We ran r2SCAN+rVV10//rev-vdW-DF2 on the reaction ScBr* → Sc* + Br* on Al/Sc-terminated Al3Sc(111) precovered with 13.8 Al per nm² (slab cell with a surface area of 1.16 nm²) (remark: the same calculation in rev-vdW-DF2 missed its lab check on clean surfaces' barriers) and found that its activation energy (Ea) relative to the adsorbed reactant state is 1.42 eV, its activation energy of the reverse reaction from the separately adsorbed products is 0.13 eV and its transition-state energy relative to that on the clean surface, both referenced to the gas phase is 0.78 eV.

We ran optB88-vdW//rev-vdW-DF2 on the reaction CCN* → C2* + N* on Al/Ni-terminated NiAl(110) (remark: the same calculation in rev-vdW-DF2 missed its lab check) and found that its activation energy (Ea) relative to the adsorbed reactant state is 1.94 eV.

When the reaction ring-C6* → chain-C6* on Al/Co-terminated CoAl(110) (chain-C6: a chain of bare carbon atoms, ring-C6: a ring of bare carbon atoms) is calculated with optB88-vdW//rev-vdW-DF2 (remark: the same calculation in rev-vdW-DF2 missed its lab check), the activation energy (Ea) relative to the adsorbed reactant state is 0.61 eV.

When the reaction Ti(CH3CH(CH3)O)3(NH3)* → Ti(CH3CH(CH3)O)3* + NH3* on N/Ti-terminated TiN(100) is calculated with rev-vdW-DF2 (remark: this method missed its lab check; the saddle is mainly another motion than the bond's breaking), the activation energy (Ea) relative to the adsorbed reactant state is 0.28 eV.

We ran r2SCAN+rVV10//rev-vdW-DF2 on the reaction SiH2OCH(CH2N(CH3)2)(CH3)* → dmap* + SiH2* on Cu(111) (dmap: 1-dimethylamino-2-propoxide) (remark: the same calculation in rev-vdW-DF2 missed its lab check) and found that its activation energy (Ea) relative to the adsorbed reactant state is 1.01 eV.

When the dissociation step Mo(HCl)(NH)Cl(ad) → Mo(NH)Cl(ad) + HCl(ad) on β-Mo2N(001) with mixed Mo/N termination is calculated with optB88-vdW//rev-vdW-DF2 (remark: the same calculation in rev-vdW-DF2 missed its lab check; only an estimate, as no saddle converged; the top lies below the separated reactants or products), the activation energy (Ea) relative to the adsorbed reactant state is -0.02 eV.

When CH2C(O)CHC(C)O* → CHC(O)CHC(C)O* + H* on Mo(111) is calculated with r2SCAN+rVV10//rev-vdW-DF2 (remark: the same calculation in rev-vdW-DF2 missed its lab check), the activation energy (Ea) relative to the adsorbed reactant state is 1.28 eV.

When CCHCHCCHCHCH2CO* → CCHCHCCHCHCHCO* + H* on Rh(211) is calculated with rev-vdW-DF2 (remark: this method missed its lab check), the activation energy (Ea) relative to the adsorbed reactant state is 0.77 eV.

When the reaction BHF* → BF* + H* on Ir(111) is calculated with rev-vdW-DF2 (remark: this method missed its lab check; the saddle is mainly another motion than the bond's breaking), the activation energy (Ea) relative to the adsorbed reactant state is 0.06 eV.

When the ligand dissociation step Al(N(CH3)2)(C2H5)_ads → Al(N(CH3)2)_ads + C2H5_ads on the Al-terminated Al3Ti(110) slab is calculated with optB88-vdW//rev-vdW-DF2 (remark: the same calculation in rev-vdW-DF2 missed its lab check; the top lies below the separated reactants or products), the activation energy (Ea) relative to the adsorbed reactant state is 0.90 eV.

We ran rev-vdW-DF2 on SiH2Br(ads) → SiH2(ads) + Br(ads) on C54-TiSi2(131) (Si/Ti termination, a < b < c) (remark: this method missed its lab check) and found that its activation energy (Ea) relative to the adsorbed reactant state is 0.01 eV.

We ran r2SCAN+rVV10//rev-vdW-DF2 on the reaction SiFCH3* → CH3* + SiF* on Ni/Si-terminated NiSi(111) (remark: the same calculation in rev-vdW-DF2 missed its lab check) and found that its activation energy (Ea) relative to the adsorbed reactant state is 0.82 eV.

We ran r2SCAN+rVV10//rev-vdW-DF2 on the splitting of an AlH adsorbate into aluminum and hydrogen adatoms on the Al3Ta(110) face terminated by its aluminum layer (remark: the same calculation in rev-vdW-DF2 missed its lab check) and found that its activation energy (Ea) relative to the adsorbed reactant state is 0.06 eV.

When the dissociation of SiHI3* into SiHI2* and I* on Si-terminated hexagonal MoSi2(10-11) is calculated with RPBE//rev-vdW-DF2 (remark: the saddle is mainly another motion than the bond's breaking; further bonds break past the saddle; the reactant is unbound in this method, so this means little), the activation energy (Ea) relative to the adsorbed reactant state is 0.38 eV.

We ran RPBE//rev-vdW-DF2 on the reaction CHNH2* → CHNH* + H* on Co(0001) and found that its activation energy (Ea) relative to the adsorbed reactant state is 0.94 eV.

We ran rev-vdW-DF2 on PH2* -> PH* + H* on PtSi(011) with Si termination, in the b < a < c setting (remark: this method missed its lab check; the barrier may be too low, as DFT didn't follow the whole path) and found that its activation energy (Ea) relative to the adsorbed reactant state is 0.82 eV.

When the reaction Ta(N(CH3)2)5* → Ta(CH3NCH2)(N(CH3)2)4* + H* on Si-terminated TaSi2(10-12) is calculated with optB88-vdW//rev-vdW-DF2 (remark: the same calculation in rev-vdW-DF2 missed its lab check; the barrier may be too low, as DFT didn't follow the whole path), the activation energy (Ea) relative to the adsorbed reactant state is 0.45 eV and the TS energy vs. gas-phase reactant is -0.74 eV.

We ran rev-vdW-DF2 on the reaction Ru(chd)(CO)* → Ru(CO)* + chd* on Ru/Si-terminated CsCl-type RuSi(110) (chd: 1,3-cyclohexadiene) (remark: this method missed its lab check; the path may rise further; only an estimate, as no saddle converged) and found that its activation energy (Ea) relative to the adsorbed reactant state is 1.61 eV.

We ran rev-vdW-DF2 on CH3C(CH3)N* dissociation to CH3C(CH2)N* + H* on the CoSi(100) surface exposing both Co and Si (remark: this method missed its lab check) and found that its activation energy (Ea) relative to the adsorbed reactant state is 1.00 eV.

When the reaction Al(C2H5)2(Cp)* → Al(C2H5)2* + (Cp)* on Al-terminated θ-CuAl2(001) is calculated with rev-vdW-DF2 (remark: this method missed its lab check), the activation energy (Ea) relative to the adsorbed reactant state is 0.25 eV and the TS energy vs. gas-phase reactant is -0.91 eV.

We ran rev-vdW-DF2 on the reaction CH3CH* → CH2CH* + H* on Co/Si-terminated CoSi2(110) (remark: this method missed its lab check) and found that its activation energy (Ea) relative to the adsorbed reactant state is 0.51 eV.

When the reaction Hacac* → acac* + H* on Ru(10-11) (Hacac: acetylacetone (enol), acac: acetylacetonate) is calculated with r2SCAN+rVV10//rev-vdW-DF2 (remark: the same calculation in rev-vdW-DF2 missed its lab check), the activation energy (Ea) relative to the adsorbed reactant state is 0.57 eV and the TS energy vs. gas-phase reactant is -1.96 eV.

We ran rev-vdW-DF2 on *AlCl₃F → *AlCl₃ + *F on RuAl(100) (Al-terminated) (remark: this method missed its lab check) and found that its activation energy (Ea) relative to the adsorbed reactant state is 0.67 eV.

When Ir(CH2CHCH2)* -> Ir(CH2CCH2)* + H* on IrSi(011) with Si termination, in the b < a < c setting is calculated with optB88-vdW//rev-vdW-DF2 (remark: the same calculation in rev-vdW-DF2 missed its lab check; the barrier may be too low, as DFT didn't follow the whole path), the activation energy (Ea) relative to the adsorbed reactant state is 1.39 eV.